rev-vdW-DF2 predicts that Fe interstitial within a freestanding 2H-WSe2 monolayer (remark: the same atoms are lower as another defect; such values missed their lab check) has a charge-state transition level (+/2+) referenced to the VBM of -0.58 eV, a charge-state transition level (+/2+) under the CBM of 2.18 eV, a (+2/+1) charge transition level relative to the vacuum level of -5.89 eV, a charge-state transition level (0/+) referenced to the VBM of 0.45 eV, a charge-state transition level (0/+) under the CBM of 1.15 eV and a (+1/0) charge transition level relative to the vacuum level of -4.87 eV.

r2SCAN+rVV10 with HSE06 band edges predicts that the point defect H_i in h-BN (remark: the host's gap may be too narrow) has a charge-state transition level (-/+) referenced to the VBM of 3.02 eV and a charge-state transition level (-/+) under the CBM of 2.49 eV.

r2SCAN+rVV10 gives the S adatom defect in free-standing monolayer GaS (remark: the same atoms are lower as another defect; such values missed their lab check) a charge-state transition level (0/+) referenced to the VBM of -0.11 eV, a charge-state transition level (0/+) under the CBM of 2.91 eV, a (+1/0) charge transition level relative to the vacuum level of -6.60 eV, a charge-state transition level (-/0) referenced to the VBM of 3.00 eV, a charge-state transition level (-/0) under the CBM of -0.20 eV and a (0/-1) charge transition level relative to the vacuum level of -3.49 eV.

r2SCAN+rVV10 with HSE06 band edges predicts that the point defect Al_i in trigonal Te (P3121) (remark: an unsure finite-size correction; a charge may not be stable; a lower state may be missing; spin-orbit coupling matters here, and is left out; this method missed its lab check) has a charge-state transition level (+/3+) referenced to the VBM of 0.25 eV and a charge-state transition level (+/3+) under the CBM of 0.36 eV.

HSE06 gives an adatom of H on free-standing monolayer MoS2 (2H) under 4% biaxial tension (remark: a shallow level, mostly set by the cell's size; depends on the cell's size; such values missed their lab check) a charge-state transition level (0/+) referenced to the VBM of 0.78 eV, a charge-state transition level (0/+) under the CBM of 0.50 eV and a (+1/0) charge transition level relative to the vacuum level of -5.37 eV.

HSE06 predicts that the point defect Si_F in rutile MgF2 (remark: a charge may not be stable; the host's gap may be too narrow) has a charge-state transition level (3-/2-) referenced to the VBM of 9.25 eV and a charge-state transition level (3-/2-) under the CBM of 0.22 eV.

dielectric-dependent range-separated hybrid r2SCAN gives substitutional defect Cr_Mo in an unsupported 2H-MoTe2 sheet one monolayer thick (remark: the defect holds the carrier little better than the perfect sheet does; such values missed their lab check) a charge-state transition level (2-/-) referenced to the VBM of 1.97 eV, a charge-state transition level (2-/-) under the CBM of -0.07 eV and a (-1/-2) charge transition level relative to the vacuum level of -3.43 eV.

r2SCAN gives the H_i–V_Sn complex in rutile SnO2 (global-minimum configuration found for each charge state) (remark: not checked against measurements) a charge-state transition level (3-/2-) referenced to the VBM of 1.27 eV, a dε(-2/-3)/dP, referenced to the VBM of 9 meV/GPa and a linear pressure coefficient of E_CBM − ε(-2/-3) of 44 meV/GPa.

r2SCAN+rVV10 gives Br on Se's site in free-standing monolayer 2H-MoSe2 (remark: such values missed their lab check) a charge-state transition level (0/+) referenced to the VBM of 1.01 eV, a charge-state transition level (0/+) under the CBM of 0.56 eV, a (+1/0) charge transition level relative to the vacuum level of -4.57 eV, a charge-state transition level (-/0) referenced to the VBM of 1.73 eV, a charge-state transition level (-/0) under the CBM of -0.16 eV and a (0/-1) charge transition level relative to the vacuum level of -3.85 eV.

G₀W₀@r2SCAN + r2SCAN relaxation energies predicts that the point defect Ni_Hf in monoclinic HfO2 (P21/c) (remark: less sure for a partly filled d or f shell; a charge may not be stable; an unsure finite-size correction; the host's gap may be too narrow; not converged with the cell's size; not checked against measurements) has a charge-state transition level (4-/3-) referenced to the VBM of 6.08 eV.

HSE06 gives the point defect Cu_i in rhombohedral YOF (R-3m) (remark: a lower state may be missing; less sure for a partly filled d or f shell; the carriers may be the host's own; a charge may not be stable; the host's gap may be too narrow; this method missed its lab check) a charge-state transition level (2+/3+) referenced to the VBM of 0.35 eV and a charge-state transition level (2+/3+) under the CBM of 6.28 eV.

HSE06 gives oxygen interstitial defect in amorphous In-Ga-Zn oxide of metal composition In:Ga:Zn = 10:1:1 (peroxide site, bond lengths at q = 0: O(1)–Ga 1.87 Å, O(1)–In 2.24 Å, O(2)–In 2.21 and 2.30 Å) (remark: a learned potential made the glass; not checked against measurements, and a related check on crystals missed; one site in one model) a charge-state transition level (2-/0) referenced to the VBM of 1.78 eV.

r2SCAN with HSE06 band edges predicts that the point defect Ru_Cu in Cu2 O1 (Pn-3m) (remark: spin-orbit coupling matters here, and is left out; less sure for a partly filled d or f shell) has a charge-state transition level (0/+) referenced to the VBM of 1.00 eV, a charge-state transition level (0/+) under the CBM of 1.03 eV, a charge-state transition level (-/0) referenced to the VBM of 1.74 eV and a charge-state transition level (-/0) under the CBM of 0.29 eV.

r2SCAN predicts that the point defect K_Ga in Ga1 N1 (global-minimum configuration found for each charge state) (remark: the spin is unsure; not checked against measurements) has a charge-state transition level (-/0) referenced to the VBM of 0.76 eV, a dε(0/-1)/dP, referenced to the VBM of 0 meV/GPa and a linear pressure coefficient of E_CBM − ε(0/-1) of 35 meV/GPa.

G₀W₀@r2SCAN + r2SCAN relaxation energies predicts that the point defect La_C in cubic diamond (C) (remark: not converged with the cell's size; less sure for a partly filled d or f shell; a charge may not be stable; an unsure finite-size correction; the host's gap may be too narrow; not checked against measurements) has a charge-state transition level (+/2+) referenced to the VBM of 0.38 eV.

HSE06 gives the point defect V_N in beta-Si3N4 (N sublattice position coordinated by 3 Si atoms, mean separation 1.74 Å, total spin magnetization 0 μB (charge state -1), 1 μB (charge state -2), metastable state of the -2 defect) a charge-state transition level (2-/-) referenced to the VBM of 5.05 eV and a charge-state transition level (2-/-) under the CBM of 0.71 eV.

HSE06 gives vanadium on W's site in free-standing monolayer WSSe (Janus 2H) (remark: such values missed their lab check) a charge-state transition level (-/0) referenced to the VBM of 0.74 eV, a charge-state transition level (-/0) under the CBM of 1.50 eV and a (0/-1) charge transition level relative to the vacuum level of -5.07 eV.

HISS gives the point defect Hg_Zr in monoclinic ZrO2 (P21/c) (spin-polarized, total moment 0 μB at charge state 0 and 1 μB at charge state -1, not the lowest-energy structure but a metastable one at charge state -1) (remark: one charge is never the lowest (negative U); this method missed its lab check) a charge-state transition level (-/0) referenced to the VBM of 4.77 eV and a charge-state transition level (-/0) under the CBM of 1.37 eV.

r2SCAN with HSE06 band edges predicts that the point defect Cl_N in sinoite (Si2ON2) (remark: the host's gap may be too narrow; the carriers probably lie mostly on the host's atoms) has a charge-state transition level (0/2+) referenced to the VBM of 2.79 eV, a charge-state transition level (0/2+) under the CBM of 3.82 eV, a charge-state transition level (-/0) referenced to the VBM of 4.10 eV, a charge-state transition level (-/0) under the CBM of 2.52 eV, a charge-state transition level (2-/-) referenced to the VBM of 4.58 eV and a charge-state transition level (2-/-) under the CBM of 2.03 eV.

DD-RSH-CAM predicts that the point defect Sb_In in ordered In0.75Al0.25As (P-43m) (chemically ordered alloy) (remark: spin-orbit coupling matters here, and is left out) has a charge-state transition level (+/2+) referenced to the VBM of 0.77 eV, a charge-state transition level (+/2+) under the CBM of 0.38 eV, a charge-state transition level (0/+) referenced to the VBM of 1.11 eV and a charge-state transition level (0/+) under the CBM of 0.04 eV.

r2SCAN+rVV10+SOC predicts that Pd adsorbed on free-standing monolayer 1T-PtSe2 (remark: such values missed their lab check) has a charge-state transition level (0/+) referenced to the VBM of -0.10 eV, a charge-state transition level (0/+) under the CBM of 1.50 eV, a (+1/0) charge transition level relative to the vacuum level of -5.86 eV, a charge-state transition level (-/0) referenced to the VBM of 1.55 eV, a charge-state transition level (-/0) under the CBM of -0.16 eV and a (0/-1) charge transition level relative to the vacuum level of -4.20 eV.

r2SCAN with HSE06 band edges gives Sb on Ge's site in alpha-quartz GeO2 (P3121) (remark: the host's gap may be too narrow; this method missed its lab check) a charge-state transition level (-/+) referenced to the VBM of 3.83 eV and a charge-state transition level (-/+) under the CBM of 1.65 eV.

DD-RSH-CAM predicts that the point defect Sb_Al in α-AlF3 (remark: the host's gap may be too wide) has a charge-state transition level (4-/3-) referenced to the VBM of 14.36 eV and a charge-state transition level (4-/3-) under the CBM of 1.15 eV.

DD-r2SCAN gives the O_i–O_i complex in cubic Y2O3 (global-minimum configuration found for each charge state) (remark: not checked against measurements) a charge-state transition level (2-/0) referenced to the VBM of 2.56 eV, a dε(0/-2)/dP, referenced to the VBM of 11 meV/GPa and a linear pressure coefficient of E_CBM − ε(0/-2) of 18 meV/GPa.